First-principles data

formula; space group; theory; result
Ni2RuPt; I-4m2; r2SCAN; "closest Ni–Pt contact distance 2.58 angstrom; closest Ni–Ru contact distance 2.58 angstrom"
Ni2CoSe4; Imma; r2SCAN; "closest Ni–Se contact distance 2.28 angstrom; closest Co–Se contact distance 2.37 angstrom"
Y7InSe5; Cmcm; r2SCAN+rVV10; "closest Y–Se contact distance 2.80 angstrom; closest Y–In contact distance 3.10 angstrom"
RaTlBi; P3m1; r2SCAN+rVV10; "closest Tl–Bi contact distance 3.18 angstrom; closest Ra–Tl contact distance 3.54 angstrom"
CsGd2CuTe4; C2/m; r2SCAN+rVV10; "closest Cu–Te contact distance 2.55 angstrom; closest Gd–Cu contact distance 2.90 angstrom; closest Gd–Te contact distance 3.00 angstrom; closest Cs–Te contact distance 3.71 angstrom"
SrEu(CN2)I2; Cm; r2SCAN; "closest C–N contact distance 1.23 angstrom; closest Eu–N contact distance 2.58 angstrom; closest Sr–N contact distance 2.61 angstrom; closest Eu–I contact distance 3.28 angstrom; closest Sr–I contact distance 3.30 angstrom"
TlV(SeO4)2; C2/m; r2SCAN; "closest Se–O contact distance 1.62 angstrom; closest V–O contact distance 1.99 angstrom; closest Tl–O contact distance 2.94 angstrom"
Y8PtTe4S3; R-3m; r2SCAN+rVV10; "closest Y–Pt contact distance 2.77 angstrom; closest Y–S contact distance 2.78 angstrom; closest Y–Te contact distance 3.10 angstrom"
Sc2NiAuC; P4/mmm; r2SCAN; "closest Ni–C contact distance 1.84 angstrom; closest Sc–C contact distance 2.28 angstrom; closest Sc–Au contact distance 2.93 angstrom"
Li14Cr2N8H; P-3; r2SCAN; "closest Cr–N contact distance 1.76 angstrom; closest Li–N contact distance 2.01 angstrom; closest Li–H contact distance 2.22 angstrom"
RhZn2Ge2; C2/m; r2SCAN; "closest Rh–Ge contact distance 2.47 angstrom; closest Zn–Ge contact distance 2.54 angstrom; closest Rh–Zn contact distance 2.59 angstrom"
MgIn5; P4/mmm; r2SCAN; "closest Mg–In contact distance 3.16 angstrom; shortest In–In distance 3.26 angstrom"
C9H17NO2; P-1; r2SCAN+rVV10; "closest H–N contact distance 1.03 angstrom; closest C–H contact distance 1.09 angstrom; closest C–O contact distance 1.26 angstrom"
Sr4MnSn3O12; Im-3m; r2SCAN+U; "closest Mn–O contact distance 1.93 angstrom; closest Sn–O contact distance 2.00 angstrom; closest Sr–O contact distance 2.83 angstrom"
PbFe4As10O22; P-1; r2SCAN+U+rVV10; "closest As–O contact distance 1.74 angstrom; closest Fe–O contact distance 1.95 angstrom; closest Pb–O contact distance 2.52 angstrom"
K3La3PtO8; R-3m; r2SCAN; "closest Pt–O contact distance 2.11 angstrom; closest La–O contact distance 2.38 angstrom; closest K–O contact distance 2.79 angstrom"